Simulation summary

A (001) slab of rock-salt ZrN (Fm-3m, #225) (11.4 Å slab) was studied in DFT (LDA), where its electronic density of states near the Fermi level (within about 0.2 eV) equals 0.346 states/eV per atom.
Within DFT (PBE), a (11-20) slab of TiNbAlC (P-6m2, #187) (7.6 Å slab) is found to have an electronic density of states near the Fermi level (within about 0.2 eV) of 0.586 states/eV per atom.
Within r²SCAN+SOC, TlBi (F-43m) is found to have an electronic density of states near the Fermi level (within about 0.2 eV) of 0.169 states/eV per atom and a Fermi velocity averaged over the Fermi surface of 6.877 10⁵ m/s.
Within DFT (PBE), a two-dimensional crystal of ZrTaS4 (P2/m, #10) (2 ML) is found to have an electronic density of states near the Fermi level (within about 0.2 eV) of 0.355 states/eV per atom.